| formula | case | method | remark | result |
|---|---|---|---|---|
| splitting of (CH3)2NNH2* into N(CH3)2* and NH2* on the (111) face of rhodium with preadsorbed chlorine at 6.0 × 10¹⁴ cm⁻² | slab cell with a surface area of 1.01 nm² | harmonic transition-state theory on r2SCAN+rVV10//rev-vdW-DF2 | the same calculation in rev-vdW-DF2 missed its lab check on clean surfaces' barriers; the layer rearranges into a higher form than its reference, and a lower one may exist; the slab's lower magnetic state isn't used; may be too fast, as any rise to the separated fragments isn't counted | log10(k_1/s⁻¹), forward step, T = 200 °C 5.4; log10(k_1/s⁻¹), forward step, T = 300 °C 7.0; log10(k_1/s⁻¹), forward step, T = 400 °C 8.0 |
| reaction Ti(CH3)2Cp2* → Ti(cyclo[CCHCHCHCH])(CH3)2(Cp)* + H* on Si-terminated C54-TiSi2(111) precovered with 2.8 (Cp) per nm² | slab cell with a surface area of 1.82 nm² | harmonic transition-state theory on rev-vdW-DF2 | this method missed its lab check on clean surfaces' barriers; the surface itself rearranges; may be too fast, as any rise to the separated fragments isn't counted | log10(k_1/s⁻¹), forward step, T = 200 °C -4.1; log10(k_1/s⁻¹), forward step, T = 300 °C -1.5; log10(k_1/s⁻¹), forward step, T = 400 °C 0.3; log10(s_r) at 300 °C, with s_r the reactive sticking coefficient without blocking by the layer -12.6 |
| Al(C2H5)2* + NiCl2* → Al(C2H5)2Cl* + NiCl* step on the (100) surface of NiAl with Al termination | - | harmonic transition-state theory on optB88-vdW//rev-vdW-DF2 | the same calculation in rev-vdW-DF2 missed its lab check on barriers | log₁₀(k_1/s⁻¹), forward step, per site with θ = 1 for each adsorbed reactant, T = 200 °C 6.6; log₁₀(k_1/s⁻¹), forward step, per site with θ = 1 for each adsorbed reactant, T = 300 °C 7.6; log₁₀(k_1/s⁻¹), forward step, per site with θ = 1 for each adsorbed reactant, T = 400 °C 8.3; 300 °C reverse rate constant per site at unit coverages, log10(k/s⁻¹) 8.1 |
| SiH2I2(ads) → SiHI2(ads) + H(ads) on Si-terminated PtSi(011), axes b < a < c, at an I precoverage of 6.3 nm⁻² | slab cell with a surface area of 1.58 nm² | harmonic transition-state theory on optB88-vdW//rev-vdW-DF2 | the same calculation in rev-vdW-DF2 missed its lab check on clean surfaces' barriers; the surface itself rearranges | log10(k_1/s⁻¹), forward step, T = 200 °C -8.5; log10(k_1/s⁻¹), forward step, T = 300 °C -4.8; log10(k_1/s⁻¹), forward step, T = 400 °C -2.2; 300 °C reverse rate constant per site at unit coverages, log10(k/s⁻¹) 3.2 |
| elementary step Ni(C2H4)Cl* + * → NiCl* + C2H4* on Ni(111) | - | harmonic transition-state theory on rev-vdW-DF2 | this method missed its lab check on barriers | log10(k_1/s⁻¹), forward step, T = 200 °C 7.5; log10(k_1/s⁻¹), forward step, T = 300 °C 8.3; log10(k_1/s⁻¹), forward step, T = 400 °C 8.8; 300 °C reverse rate constant per site at unit coverages, log10(k/s⁻¹) 11.4 |
| Al(CH3CH(CH2)CH3)2(ads) + CuI(ads) → Al(CH3CH(CH2)CH3)2I(ads) + Cu(ads) on θ-CuAl2(101) with mixed Al/Cu termination | - | harmonic transition-state theory on r2SCAN+rVV10//rev-vdW-DF2 | the same calculation in rev-vdW-DF2 missed its lab check on barriers; only an estimate, as no saddle converged | log₁₀(k_1/s⁻¹), forward step, per site with θ = 1 for each adsorbed reactant, T = 200 °C 7.7; log₁₀(k_1/s⁻¹), forward step, per site with θ = 1 for each adsorbed reactant, T = 300 °C 8.3; log₁₀(k_1/s⁻¹), forward step, per site with θ = 1 for each adsorbed reactant, T = 400 °C 8.8; 300 °C reverse rate constant per site at unit coverages, log10(k/s⁻¹) 11.0 |
| AlH3(N(CH3)3)(a) → AlH3(a) + N(CH3)3(a) over Mo (110) at a F precoverage of 10.7 per nm² | slab cell with a surface area of 1.12 nm² | harmonic transition-state theory on rev-vdW-DF2 | this method missed its lab check on clean surfaces' barriers; the layer rearranges into a higher form than its reference, and a lower one may exist; an adsorbed state may be short-lived; it may split as it lands; the layer has a lower arrangement that the search missed; the barrier may be too high, as the path starts above the reactants' lowest state; only an estimate, as no saddle converged; may be too fast, as any rise to the separated fragments isn't counted | log10(k_1/s⁻¹), forward step, T = 200 °C -6.1; log10(k_1/s⁻¹), forward step, T = 300 °C -2.6; log10(k_1/s⁻¹), forward step, T = 400 °C -0.2 |
| the reaction Al(CH3CH(CH2)CH3)3* + NiCl2* → Al(CH3CH(CH2)CH3)3Cl* + NiCl* on Al-terminated Ni2Al3(10-11) | - | harmonic transition-state theory on RPBE//rev-vdW-DF2 | the barrier may be far too high, as the path may not begin at the reactant's lowest pose; only an estimate, as no saddle converged | log₁₀(k_1/s⁻¹), forward step, per site with θ = 1 for each adsorbed reactant, T = 200 °C 5.2; log₁₀(k_1/s⁻¹), forward step, per site with θ = 1 for each adsorbed reactant, T = 300 °C 6.5; log₁₀(k_1/s⁻¹), forward step, per site with θ = 1 for each adsorbed reactant, T = 400 °C 7.4; 300 °C reverse rate constant per site at unit coverages, log10(k/s⁻¹) 3.7 |
| the reaction Si(CH3)3(OC(CH3)(CHC(CH3)(O)))* → Si(CH3)2(OC(CH3)(CHC(CH3)(O)))* + CH3* on Pt(111) | - | harmonic transition-state theory on rev-vdW-DF2 | this method missed its lab check on barriers | log10(k_1/s⁻¹), forward step, T = 200 °C 0.0; log10(k_1/s⁻¹), forward step, T = 300 °C 1.9; log10(k_1/s⁻¹), forward step, T = 400 °C 3.3; 300 °C reverse rate constant per site at unit coverages, log10(k/s⁻¹) -7.4; log10 γ at 300 °C, γ = reaction probability per gas-surface collision -2.6 |
| cyclo[C(CH2CH3)(SiI)CHCHCHCH]* → cyclo[C(CH2CH3)(Si)CHCHCHCH]* + I* on Co/Si-terminated CoSi2(110) | - | harmonic transition-state theory on rev-vdW-DF2 | this method missed its lab check on barriers | log10(k_1/s⁻¹), forward step, T = 200 °C 8.4; log10(k_1/s⁻¹), forward step, T = 300 °C 9.3; log10(k_1/s⁻¹), forward step, T = 400 °C 9.9; 300 °C reverse rate constant per site at unit coverages, log10(k/s⁻¹) 5.7 |
| the reaction O2* → 2 O* on Ir(111) precovered with 1.9 (Cp) per nm² | 1.61 nm² cell | harmonic transition-state theory on optB88-vdW//rev-vdW-DF2 | the same calculation in rev-vdW-DF2 missed its lab check on clean surfaces' barriers; an adsorbed state may be short-lived; the layer has a lower arrangement that the search missed | log10(k_1/s⁻¹), forward step, T = 200 °C 12.8; log10(k_1/s⁻¹), forward step, T = 300 °C 12.9; log10(k_1/s⁻¹), forward step, T = 400 °C 12.9 |
| HfNBr2* + H* -> HfNBr* + HBr* on Hf/N-terminated HfN (100) | - | harmonic transition-state theory on optB88-vdW//rev-vdW-DF2 | the same calculation in rev-vdW-DF2 missed its lab check on barriers; freeing the products takes more than this barrier; a much lower path may exist; the path's real top is probably higher; only an estimate, as no saddle converged; a reactant or product has no intact minimum | log₁₀(k_1/s⁻¹), forward step, per site with θ = 1 for each adsorbed reactant, T = 200 °C -20.3; log₁₀(k_1/s⁻¹), forward step, per site with θ = 1 for each adsorbed reactant, T = 300 °C -14.3; log₁₀(k_1/s⁻¹), forward step, per site with θ = 1 for each adsorbed reactant, T = 400 °C -10.0 |
| *Ta(CH3O)4N + *H → *Ta(CH3O)3N + *CH3OH step over N-terminated ε-phase TaN(10-11) | - | harmonic transition-state theory on optB88-vdW//rev-vdW-DF2 | the same calculation in rev-vdW-DF2 missed its lab check on barriers; the saddle is only one stage's, and another may be higher; a lower path, on which other bonds change too, may exist; a much lower path may exist; DFT didn't follow the whole path | log₁₀(k_1/s⁻¹), forward step, per site with θ = 1 for each adsorbed reactant, T = 200 °C -7.4; log₁₀(k_1/s⁻¹), forward step, per site with θ = 1 for each adsorbed reactant, T = 300 °C -3.7; log₁₀(k_1/s⁻¹), forward step, per site with θ = 1 for each adsorbed reactant, T = 400 °C -1.1; 300 °C reverse rate constant per site at unit coverages, log10(k/s⁻¹) 1.0 |
| reaction Sc(cyclo[C(CH2)CHCHCHCH])(MeCp)2* → Sc(MeCp)2* + cyclo[C(CH2)CHCHCHCH]* on Al/Sc-terminated Al3Sc(111) | - | harmonic transition-state theory on RPBE//rev-vdW-DF2 | a bond is so stretched that an adsorbate may be little more than its pieces; an adsorbate's ring lies on the surface, and has nearly left its metal; the surface itself rearranges | log10(k_1/s⁻¹), forward step, T = 200 °C 11.8; log10(k_1/s⁻¹), forward step, T = 300 °C 12.0; log10(k_1/s⁻¹), forward step, T = 400 °C 12.1 |
| reaction Cu(CF2C(O)CHC(CF3)O)(hfac)* → Cu(hfac)* + CF2C(O)CHC(CF3)O* on Al/Cu-terminated η2-CuAl(001) (axes b < c < a) | hfac: hexafluoroacetylacetonate | harmonic transition-state theory on r2SCAN+rVV10//rev-vdW-DF2 | the same calculation in rev-vdW-DF2 missed its lab check on barriers; the barrier may be too low, as DFT didn't follow the whole path | log10(k_1/s⁻¹), forward step, T = 200 °C 10.5; log10(k_1/s⁻¹), forward step, T = 300 °C 10.9; log10(k_1/s⁻¹), forward step, T = 400 °C 11.2; 300 °C reverse rate constant per site at unit coverages, log10(k/s⁻¹) 3.7 |
| reaction Ru(EtCp)2* → Ru(cyclo[C(CHCH3)CHCHCHCH])(EtCp)* + H* on Al-terminated RuAl(100) precovered with 1.2 (EtCp) per nm² | slab cell with a surface area of 1.61 nm² | harmonic transition-state theory on optB88-vdW//rev-vdW-DF2 | the same calculation in rev-vdW-DF2 missed its lab check on clean surfaces' barriers; the layer rearranges into a higher form than its reference, and a lower one may exist; the search may have missed a lower arrangement of the layer; may be too fast, as any rise to the separated fragments isn't counted | log10(k_1/s⁻¹), forward step, T = 200 °C -2.8; log10(k_1/s⁻¹), forward step, T = 300 °C -0.1; log10(k_1/s⁻¹), forward step, T = 400 °C 1.8; log10(s_r) at 300 °C, with s_r the reactive sticking coefficient without blocking by the layer -8.3 |
| surface step SiH3N(CH3)2(ads) → N(CH3)2(ads) + SiH3(ads) on Ni/Si-terminated NiSi(111) with a preadsorbed PF3 coverage of 2.6 nm⁻² | slab cell with a surface area of 1.16 nm² | harmonic transition-state theory on r2SCAN+rVV10//rev-vdW-DF2 | the same calculation in rev-vdW-DF2 missed its lab check on clean surfaces' barriers; the layer rearranges into a higher form than its reference, and a lower one may exist; an adsorbed state may be short-lived; the saddle has no imaginary mode on a rigid slab; may be too fast, as any rise to the separated fragments isn't counted | log10(k_1/s⁻¹), forward step, T = 200 °C 10.5; log10(k_1/s⁻¹), forward step, T = 300 °C 10.9; log10(k_1/s⁻¹), forward step, T = 400 °C 11.2 |
| SiHCl3* dissociation into SiHCl2* and Cl* on Si-terminated NbSi2(10-12) with 5.2 preadsorbed I atoms per nm² | slab cell with a surface area of 1.53 nm² | harmonic transition-state theory on rev-vdW-DF2 | this method missed its lab check on clean surfaces' barriers; the surface itself rearranges | log10(k_1/s⁻¹), forward step, T = 200 °C -4.9; log10(k_1/s⁻¹), forward step, T = 300 °C -2.0; log10(k_1/s⁻¹), forward step, T = 400 °C 0.0 |
| the reaction CHNH2* → CNH2* + H* on Si-terminated Mo5Si3(110) | - | harmonic transition-state theory on rev-vdW-DF2 | this method missed its lab check on barriers | log10(k_1/s⁻¹), forward step, T = 200 °C 9.1; log10(k_1/s⁻¹), forward step, T = 300 °C 10.1; log10(k_1/s⁻¹), forward step, T = 400 °C 10.7; 300 °C reverse rate constant per site at unit coverages, log10(k/s⁻¹) 4.1 |
| reaction CHC* → CH* + C* on Ru/Si-terminated CsCl-type RuSi(110) precovered with 14.4 Si per nm² | slab cell with a surface area of 0.97 nm² | harmonic transition-state theory on optB88-vdW//rev-vdW-DF2 | the same calculation in rev-vdW-DF2 missed its lab check on clean surfaces' barriers; an adsorbed state may be short-lived; the surface itself rearranges | log10(k_1/s⁻¹), forward step, T = 200 °C -5.2; log10(k_1/s⁻¹), forward step, T = 300 °C -1.9; log10(k_1/s⁻¹), forward step, T = 400 °C 0.4 |
| dissociation of adsorbed Si3H8 into adsorbed SiH3SiH2SiH2 and H on Br-covered, Si-terminated tetragonal MoSi2(112) (6.5 Br nm⁻²) | slab cell with a surface area of 1.24 nm² | harmonic transition-state theory on rev-vdW-DF2 | this method missed its lab check on clean surfaces' barriers; the surface itself rearranges; the layer has a lower arrangement that the search missed; the layer rearranges into a higher form than its reference, and a lower one may exist | log10(k_1/s⁻¹), forward step, T = 200 °C 0.4; log10(k_1/s⁻¹), forward step, T = 300 °C 2.3; log10(k_1/s⁻¹), forward step, T = 400 °C 3.7 |
| HCOOH* → CHOH* + O* on Ru(0001) with 1.9 chd per nm² | 1.59 nm² cell, chd: 1,3-cyclohexadiene | harmonic transition-state theory on RPBE//rev-vdW-DF2 | - | log10(k_1/s⁻¹), forward step, T = 200 °C 2.6; log10(k_1/s⁻¹), forward step, T = 300 °C 4.3; log10(k_1/s⁻¹), forward step, T = 400 °C 5.5 |
| acac elimination, SiCl3OC(CH3)(CHC(CH3)(O))* → acac* + SiCl3*, on Sc/Si-terminated ScSi(010) (c < a < b axis convention) | acac: acetylacetonate | harmonic transition-state theory on r2SCAN+rVV10//rev-vdW-DF2 | the same calculation in rev-vdW-DF2 missed its lab check on barriers; a lower, chelated state may have been missed; the path may rise further; it probably has a faster way to split; only an estimate, as no saddle converged | log10(k_1/s⁻¹), forward step, T = 200 °C 11.4; log10(k_1/s⁻¹), forward step, T = 300 °C 11.5; log10(k_1/s⁻¹), forward step, T = 400 °C 11.6 |
| reaction Al(CH3)(Cp)* → Al(Cp)* + CH3* on Al-terminated D023-ZrAl3(110) | - | harmonic transition-state theory on r2SCAN+rVV10//rev-vdW-DF2 | the same calculation in rev-vdW-DF2 missed its lab check on barriers | log10(k_1/s⁻¹), forward step, T = 200 °C 12.1; log10(k_1/s⁻¹), forward step, T = 300 °C 12.1; log10(k_1/s⁻¹), forward step, T = 400 °C 12.2; 300 °C reverse rate constant per site at unit coverages, log10(k/s⁻¹) 10.7 |
| Si3H8* dissociation into SiH3SiHSiH3* and H* on Si-terminated TaSi2(10-12) with 7.9 preadsorbed Br atoms per nm² | slab cell with a surface area of 1.53 nm² | harmonic transition-state theory on r2SCAN+rVV10//rev-vdW-DF2 | the same calculation in rev-vdW-DF2 missed its lab check on clean surfaces' barriers; the surface itself rearranges; an adsorbed state may be short-lived; it may split as it lands; the layer has a lower arrangement that the search missed; the layer rearranges into a higher form than its reference, and a lower one may exist; may include a further rebuilding of the surface; only an estimate, as no saddle converged | log10(k_1/s⁻¹), forward step, T = 200 °C -7.0; log10(k_1/s⁻¹), forward step, T = 300 °C -3.8; log10(k_1/s⁻¹), forward step, T = 400 °C -1.5 |
| RhCl3* → RhCl2* + Cl* on Al/Rh-terminated RhAl(110) with 4.9 preadsorbed C2H5 per nm² | slab cell with a surface area of 1.01 nm² | harmonic transition-state theory on r2SCAN+rVV10//rev-vdW-DF2 | the same calculation in rev-vdW-DF2 missed its lab check on clean surfaces' barriers; the layer rearranges into a higher form than its reference, and a lower one may exist; may be too fast, as any rise to the separated fragments isn't counted; further bonds break past the saddle | log10(k_1/s⁻¹), forward step, T = 200 °C 12.2; log10(k_1/s⁻¹), forward step, T = 300 °C 12.5; log10(k_1/s⁻¹), forward step, T = 400 °C 12.6; log10(s_r) at 300 °C, with s_r the reactive sticking coefficient without blocking by the layer 0.0 |
| the reaction SiH3N(CH3)2* → N(CH3)2* + SiH3* on Ni-terminated δ-Ni2Si(100) (axes b < a < c) precovered with 5.7 Cl per nm² | 1.05 nm² cell | harmonic transition-state theory on r2SCAN+rVV10//rev-vdW-DF2 | the same calculation in rev-vdW-DF2 missed its lab check on clean surfaces' barriers; the layer rearranges into a higher form than its reference, and a lower one may exist; it may split as it lands; may be too fast, as any rise to the separated fragments isn't counted | log10(k_1/s⁻¹), forward step, T = 200 °C 3.0; log10(k_1/s⁻¹), forward step, T = 300 °C 4.4; log10(k_1/s⁻¹), forward step, T = 400 °C 5.4 |
| Mo(PF3)6* dissociation to Mo(PF3)5* + PF3* on β-Mo2N(001) (Mo/N termination) | - | harmonic transition-state theory on rev-vdW-DF2 | this method missed its lab check on barriers; a lower path, on which other bonds change too, may exist; only an estimate, as no saddle converged; further bonds break past the saddle | log10(k_1/s⁻¹), forward step, T = 200 °C 3.6; log10(k_1/s⁻¹), forward step, T = 300 °C 5.1; log10(k_1/s⁻¹), forward step, T = 400 °C 6.1; 300 °C reverse rate constant per site at unit coverages, log10(k/s⁻¹) -14.3; log10 γ at 300 °C, γ = reaction probability per gas-surface collision -7.8 |
| SiH3SiH2–H bond-breaking step Si2H6* → SiH3SiH2* + H* on Si-terminated Mo3Si(110) with 3.7 PF3 nm⁻² preadsorbed | slab cell with a surface area of 1.35 nm² | harmonic transition-state theory on optB88-vdW//rev-vdW-DF2 | the same calculation in rev-vdW-DF2 missed its lab check on clean surfaces' barriers; the layer rearranges into a higher form than its reference, and a lower one may exist | log10(k_1/s⁻¹), forward step, T = 200 °C 12.4; log10(k_1/s⁻¹), forward step, T = 300 °C 12.5; log10(k_1/s⁻¹), forward step, T = 400 °C 12.7; 300 °C reverse rate constant per site at unit coverages, log10(k/s⁻¹) 9.7; log10(s_r) at 300 °C, with s_r the reactive sticking coefficient without blocking by the layer 0.0 |